DFT results

## surface reaction cyclo[CH₂CH₂CH₂CH₂CH₂CH₂CHCH]* -> cyclo[CH₂CH₂CH₂CHCH₂CH₂CHCH]* + H* on the (001) face of η2-CuAl, Al/Cu-terminated, in the b < c < a setting
rev-vdW-DF2 results
remark: not checked against measurements
reaction energy (each species adsorbed separately): 0.46 eV

## amorphous InGaZnO4 with 6.9 OH per nm², loss peak (mostly the C-C stretch of CH3 bonded to C) in the infrared difference spectrum (after less before, reacting groups only, field normal to the surface, 20 cm-1 line width) of the step O-SiH2(NHtBu)* + H2O → O-SiH2(OH)* + tBuNH2 (earlier: SiH2(NHtBu)2 binds at O-H and loses NHtBu as tBuNH2), 1.2 nm² cell
r2SCAN+rVV10 results
remark: not checked against measurements; one small patch, and a learned potential made the glass; the product may have lower forms
infrared intensity lost (per cell, as that of one line of the same height): 21 km/mol

## the reaction MoOCl4(g) + 2 HCOOH(g) → Mo(s) + 2 CO2(g) + 1/2 O2(g) + 4 HCl(g)
RPBE//rev-vdW-DF2 results
remark: this method missed its lab check, putting depositions too far uphill
electronic reaction energy: 2.81 eV
reaction free energy with each gas at 1 bar (200 °C): 0.30 eV
reaction free energy with each gas at 1 bar (300 °C): -0.14 eV
reaction free energy with each gas at 1 bar (400 °C): -0.59 eV

## zb-Al₀.₆₇Sc₀.₃₃N:Zn,Ti with Zn on 8.33% and Ti on 8.33% of cation sites, stress-free, Al₂₄Sc₁₆Ti₄Zn₄N₄₈ SQS supercell, one configuration
HSE06 on r2SCAN+rVV10 geometries results
remark: not checked against measurements
energy relative to the wurtzite phase: 107.0 meV per formula unit

## pristine Co(0001), surface Co atom (bonded to 9 Co, and to Ge of the adsorbate; level with the adsorbate-free surface's top heavy atom) beside the adsorbed product of the step GeH4 → GeH3* + H*, adsorbed at an areal density of 1.19/nm²
RPBE ΔSCF on r2SCAN+rVV10 geometries results
remark: its lab check passed, but had no case like this; the product may have lower forms; about the mean of a spin-split line
core-level Co 2p3/2 binding-energy shift (relative to the substrate's own line): -0.16 eV

## non-polar Pbcn phase of HfO₂ with 6.25% of the cations replaced by Y and 6.25% by Ta, 0% biaxial strain relative to the polar phase's (001) plane, lowest-energy orientation for this phase, one Hf₂₈Y₂Ta₂O₆₄ SQS cell
r2SCAN+rVV10 results
effective coordination number of Y: 5.9
mean bond length of Y: 2.235 Å
effective coordination number of Hf: 5.8
mean bond length of Hf: 2.090 Å
effective coordination number of Ta: 5.7
mean bond length of Ta: 1.995 Å

## the aqueous cleavage of the Si-N bond of Si(NH2)(OH)2-NHSiH3 (a cluster model of silicon nitride) by HF with H3PO4, 3 further explicit waters, etchant at 1 mol/L, its parts already together, associative path
r2SCAN-D4/SMD//B3LYP-D4 results
remark: this method missed its lab check; probably overstates the barrier, as another protonated group would leave first; ωB97M-V's Si-N barriers are far below those from measured etch rates
Gibbs energy barrier at 25 °C (largest rise from the reactants or any minimum reached first): 54.1 kJ/mol
log10 of the Eyring rate per bond in s⁻¹ (25 °C, 1 mol/L of preassociated etchant): 3.3

## O-vacancy defect in an a-In-Hf-O film composition of In:Hf = 5:1 (atomic), site mean, EF set to the CBM, μ = ½E(O₂)
r2SCAN results
remark: a learned potential made the glass; not checked against measurements
formation energy (charge +2): 2.56 eV

## bare CoSi2(111), ending in a Si-Co-Si trilayer, surface Si atom (bonded to 3 Co and 3 Si, and to N of the adsorbate; 0.1 Å below the adsorbate-free surface's top heavy atom) beside intact adsorbed benzotriazole, coverage 0.91 per nm²
PBEsol ΔSCF on r2SCAN+rVV10 geometries results
remark: its lab check passed, but had no case like this
core-level Si 2p3/2 binding energy (from the Fermi level, calibrated to one measured line): 99.85 eV
core-level Si 2p3/2 binding-energy shift (relative to the substrate's own line): 0.28 eV

## wurtzite AlN (P6₃mc, No. 186), C_{N}-Si_{Al} pair, charge 0, Cs symmetry, local vibrational mode: the only one, shared by the defect's Si and C
r2SCAN results
isotope shift of the harmonic wavenumber (¹³C in place of ¹²C at the defect's C): -25.4 cm-1
isotope shift of the harmonic wavenumber (³⁰Si in place of ²⁸Si at the defect's Si): -5.0 cm-1

## bare W(110) surface, one impact of a neutral 50 eV Ar atom, normal incidence, impact line 1.57 Å from one top W atom and 1.69 Å from another top W atom, slab at 0 K
RPBE molecular dynamics results
remark: not checked against measurements; one trajectory, not a mean
kinetic energy of the reflected Ar: 13.72 eV
share of its energy that the reflected Ar keeps: 27.4 %

## the reaction H2O* + O* → 2 OH* on Al-terminated NiAl(100)
r2SCAN+rVV10//rev-vdW-DF2 results
remark: the same calculation in rev-vdW-DF2 missed its lab check; no saddle, as the path falls straight to the products
energy of the proposed path's top above the separately adsorbed reactants: 0.03 eV